Computed values

Within BLYP+D3, ordered Na0.875Li0.125O (C2/m) (remark: doubtful: it includes the strain energy of another functional's geometry) is found to have a mixing energy relative to LiO and NaO in the P63/mmc structure of 41.91 meV/atom. Within rVV10, an ultrathin sheet of ordered ScOCl0.5Br0.5 (Pmm2) (1 monolayer) is found to have a hole effective mass m_h* harmonically averaged over directions of 1.124 m0. Within BEEF-vdW, BaIr2As2 (I4/mmm) is found to have a density of states within about 0.2 eV of the Fermi energy of 0.558 states/eV per atom. Within vdW-DF, an ultrathin sheet of Zr3S2Se4 (C2/m) (3-layer-thick film) is found to have a hole effective mass m_h* harmonically averaged over directions of 0.194 m0. The (1 0 1) face of Sr2BiF2 (I4/mmm) (t_film = 3.9 Å) was studied in PET-MAD-S 1.6 (machine-learned potential), where its surface energy equals 0.60 J/m2. Within GGA-PBEsol, neutral antisite scandium on the indium sublattice (site 1 of 2) in ScIn2CrS6 (R3) (periodic cell with 40 atoms) is found to have a net spin magnetisation per cell of 12 μB and a max. atomic spin moment m_s of 2.658 μB. A silicon-on-arsenic substitution in CsMg4P2As (P4/mmm) (1/4 substitution) was studied in GGA-PBEsol, where its net spin magnetisation per cell equals 0.993 μB and its max. atomic spin moment m_s equals 0.104 μB. HfZrN2 (Pmmn) was studied in GGA-PBEsol, where its min. optical phonon freq. at Γ (imag. as negative) equals 121.5 cm⁻¹. A neutral vanadium vacancy (next to 6 Ga and 6 V) in V5Ga3 (I-4m2) (periodic cell with 32 atoms) was studied in r²SCAN, where its mean outward relaxation of the nearest neighbours around the defect equals -0.025 Å and its maximum host-atom displacement equals 0.135 Å. The (0 1 0) face of laurionite-type SrHOI (t_film = 10.5 Å) was studied in HSE12+SOC, where its E_vac − E_CBM equals 1.44 eV. Within r²SCAN, the (10-11) face of TaNb6Co6 (R-3m) (t_film = 4.2 Å) is found to have a net magnetization of 0.61 μ_B/atom. Within r²SCAN, a neutral Cs vacancy in Cs2V5O13 (I4mm) (40-atom cell) is found to have a net spin magnetisation per cell of 1 μB and a max. atomic spin moment m_s of 0.307 μB.